DFT results

Ta5WAu2 intermetallic (P-4m2, No. 115) by HSE => mean density of states in a window of roughly ±0.4 eV centred on EF 0.897 states/eV per atom
Ta5Cr intermetallic (Cmmm, No. 65), neutral V_Ta defect (site 1 of 3), periodic cell with 24 atoms by r²SCAN+rVV10 => mean density of states in a window of roughly ±0.4 eV centred on EF 1.155 states/eV per atom
Cl2IV (Amm2, No. 38), neutral I_Cl defect (site 2 of 3), periodic cell with 32 atoms by rVV10 => mean density of states in a window of roughly ±0.4 eV centred on EF 0.606 states/eV per atom, electron spin polarization in an energy window around EF 89.78 %, total spin magnetic moment of the cell 16 Bohr magnetons, largest single-site spin moment (m_max) 1.841 Bohr magnetons
Pd6CuGa5 intermetallic (P2/m, No. 10) by GGA-PBEsol => mean density of states in a window of roughly ±0.4 eV centred on EF 0.406 states/eV per atom
SrRh2 intermetallic (P63/mmc, No. 194), Ag_Rh defect (site 1 of 2), with 4.17% silver by r²SCAN => mean density of states in a window of roughly ±0.4 eV centred on EF 0.903 states/eV per atom
C2SSc4Se (P-6m2, No. 187), Si_C defect, substitution level 1/8 by r²SCAN => mean density of states in a window of roughly ±0.4 eV centred on EF 0.105 states/eV per atom
ZrNi4Ga intermetallic (F-43m, No. 216), neutral V_Ga defect, periodic cell with 24 atoms by SCAN => mean density of states in a window of roughly ±0.4 eV centred on EF 0.790 states/eV per atom
BaIr (P63/mmc) by BEEF-vdW => mean density of states in a window of roughly ±0.4 eV centred on EF 1.226 states/eV per atom
Sr4CrMoO8 (strontium chromium molybdenum oxide) (Cmmm, No. 65) by AM05 => mean density of states in a window of roughly ±0.4 eV centred on EF 0.286 states/eV per atom, electron spin polarization in an energy window around EF -65.07 %, largest single-site spin moment (m_max) 2.377 Bohr magnetons
Ta2Nb2V3C7 (tantalum niobium vanadium carbide) (R-3m, No. 166) by HSE => mean density of states in a window of roughly ±0.4 eV centred on EF 0.347 states/eV per atom
TiTaMoRu intermetallic (F-43m, No. 216), Sc_Ta defect, substitution level 1/8 by r²SCAN => mean density of states in a window of roughly ±0.4 eV centred on EF 0.737 states/eV per atom
WNi3Ga2 intermetallic (P4/mmm, No. 123) by GGA-PBEsol => mean density of states in a window of roughly ±0.4 eV centred on EF 0.651 states/eV per atom
Ba2CaPt7B2 (barium calcium platinum boride) (C2/m, No. 12), neutral Pt_Ba defect, periodic cell with 36 atoms by r²SCAN => mean density of states in a window of roughly ±0.4 eV centred on EF 0.303 states/eV per atom
Zr2Si (I4/mcm), Pd substituting for Si, 1 in 8 by LDA => mean density of states in a window of roughly ±0.4 eV centred on EF 0.766 states/eV per atom
Ca2PdZn4Si3 (calcium palladium zinc silicide) (P-4m2, No. 115), Cd_Ca defect, substitution level 1/8 by GGA-PBEsol => mean density of states in a window of roughly ±0.4 eV centred on EF 0.310 states/eV per atom
ScRhAu2 intermetallic (I-4m2, No. 119) by GGA-PBEsol => mean density of states in a window of roughly ±0.4 eV centred on EF 0.478 states/eV per atom
Sc3Pd12Al (P4/mmm), Au substituting for Pd (site 2 of 5), 1 in 24 by rMS-RPBEl => mean density of states in a window of roughly ±0.4 eV centred on EF 0.658 states/eV per atom
SrCa3Zn8 intermetallic (P3m1, No. 156), neutral V_Zn defect (site 1 of 4), periodic cell with 36 atoms by r²SCAN => mean density of states in a window of roughly ±0.4 eV centred on EF 0.467 states/eV per atom
CaIr2RhAl4 intermetallic (R-3m, No. 166) by HSE12 => mean density of states in a window of roughly ±0.4 eV centred on EF 0.116 states/eV per atom
Ba2PtPdGa6 intermetallic (R-3m, No. 166), Hg_Ga defect, substitution level 1/18 by vdW-DF2 => mean density of states in a window of roughly ±0.4 eV centred on EF 0.364 states/eV per atom
CoHf2RuSi4Zr2 (Cm, No. 8) by HSE => mean density of states in a window of roughly ±0.4 eV centred on EF 0.399 states/eV per atom
Ag2STe2 (C2/m, No. 12) by SG4 => mean density of states in a window of roughly ±0.4 eV centred on EF 0.388 states/eV per atom
ScV4Al8 intermetallic (I4/mmm, No. 139) by WC => mean density of states in a window of roughly ±0.4 eV centred on EF 0.705 states/eV per atom
Pd2Au5Ag intermetallic (Pbam, No. 55), Cd_Au defect (site 1 of 3), substitution level 1/20 by HSE => mean density of states in a window of roughly ±0.4 eV centred on EF 0.230 states/eV per atom
SrZn5 intermetallic (P6/mmm, No. 191), Pd_Zn defect (6-fold site), substitution level 1/30 by WC => mean density of states in a window of roughly ±0.4 eV centred on EF 0.397 states/eV per atom
Fe3Al (I4/mmm), Ga substituting for Al, 1 in 8 by GGA-PBEsol => mean density of states in a window of roughly ±0.4 eV centred on EF 1.006 states/eV per atom, electron spin polarization in an energy window around EF -24.85 %, total spin magnetic moment of the cell 45.99 Bohr magnetons, largest single-site spin moment (m_max) 2.373 Bohr magnetons
BiGe3Sc8Te4 (R-3m, No. 166), Al_Ge defect, substitution level 1/6 by LDA => mean density of states in a window of roughly ±0.4 eV centred on EF 0.345 states/eV per atom
blue gold (AuIn2) by r²SCAN+rVV10 => mean density of states in a window of roughly ±0.4 eV centred on EF 0.318 states/eV per atom
Ca6NiSb2 (calcium nickel antimonide) (P-62m, No. 189) by r²SCAN+SOC => mean density of states in a window of roughly ±0.4 eV centred on EF 0.555 states/eV per atom
LaRhAl11 intermetallic (P-1, No. 2), neutral La_Al defect (next to 12 Al, 1 La and 1 Rh), periodic cell with 26 atoms by HSE => mean density of states in a window of roughly ±0.4 eV centred on EF 0.331 states/eV per atom
Ca2AuCu intermetallic (P4/mmm, No. 123), neutral V_Ca defect, periodic cell with 32 atoms by HSE => mean density of states in a window of roughly ±0.4 eV centred on EF 0.537 states/eV per atom
Y2IrPd3Ga4 intermetallic (P-4m2, No. 115), neutral V_Pd defect (4-fold site), periodic cell with 30 atoms by r²SCAN+SOC => mean density of states in a window of roughly ±0.4 eV centred on EF 0.522 states/eV per atom